First-principles data

Q: What does DFT (PBEsol) give for Li2Cu12Ni2Te15 (space group #6)?
A: The magnetic moment per atom is 0.00 μB/atom.

Q: What does r²SCAN+D4 give for Li3Cu(C6H4O3N)4·4H2O (space group P1)?
A: The computed VBM–CBM gap is 0.98 eV.

Task: estimate the r²SCAN+rVV10 result for NaCaSb (space group #216).
Answer: cell volume per atom 32.8 Å3/atom

Q: What does a learned potential, on slabs that it relaxed and DFT didn't give for GdCuO3 (space group R-3c)?
A: The mean surface energy γ of the equilibrium morphology (slabs relaxed by ML force field, not by DFT) is 1.12 J m⁻², the fractional contribution of the dominant facet family to the Wulff surface area, using MLFF-relaxed rather than DFT-relaxed slabs is 61 %, the flatness of the Wulff construction from slabs optimized with a machine-learned interatomic potential and not with DFT is 1.34, the elongation of the Wulff construction from slabs optimized with a machine learning interatomic potential but not with DFT is 1 and the sphericity of the equilibrium crystal shape from slabs relaxed with a machine-learning potential rather than DFT is 0.90.

Task: estimate the DFT (r2SCAN) result for Y5Mg24 (space group #217).
Answer: density 2.41 g cm⁻³, decomposition energy (negative if stable) 10 meV per atom, cohesive energy 2.19 eV atom⁻¹ and electronic density of states at the Fermi level N(E_F) 0.62 per eV per atom

Q: What does hybrid DFT (HSE06) give for ordered Mg0.5Cd0.5S (space group #92)?
A: The computed minimum vertical gap between the valence and conduction bands is 3.39 eV and the bandgap calculated with spin–orbit coupling (SOC) is 3.37 eV.

Q: What does DFT (r2SCAN) give for K5Mn2O8(O2)2 (space group P-1)?
A: The cell volume per atom is 16.3 Å3/atom.

Q: What does DFT (r2SCAN) give for the (0 1 0) surface of Mg5InRhSn11O30 (space group #8)?
A: The surface energy γ is 1.01 J m⁻².